| formula | case | functional | remark | lower limit of the common logarithm of the Ru(0001)-to-InGaZnO4 uptake-rate ratio at 150 °C | lower limit of the common logarithm of the Ru(0001)-to-InGaZnO4 uptake-rate ratio at 250 °C | lower limit of the common logarithm of the Ru(0001)-to-InGaZnO4 uptake-rate ratio at 350 °C | upper limit of the common logarithm of the uptake rate on Ru(0001) divided by that on InGaZnO4, 150 °C | upper limit of the common logarithm of the uptake rate on Ru(0001) divided by that on InGaZnO4, 250 °C | upper limit of the common logarithm of the uptake rate on Ru(0001) divided by that on InGaZnO4, 350 °C |
|---|---|---|---|---|---|---|---|---|---|
| clean Ru(0001) surface versus an a-InGaZnO4 surface with 6.9 OH groups per nm² | initial uptake of RuO4 with no inhibitor, precursor partial pressure 10 Pa | transition-state theory on r2SCAN+rVV10 (no better than guessing on published processes) | this method missed its lab check on sticking probabilities; first steps on ideal surfaces, not a film's selectivity; one patch of a glass that a learned potential made; the limits are for a further step that takes 1 s or no time; the slab has a lower form; this approach missed its lab check on selectivity; uptake on Ru(0001) may be too high | 7.8 | 7.1 | 6.5 | 11.9 | 10.8 | 11.5 |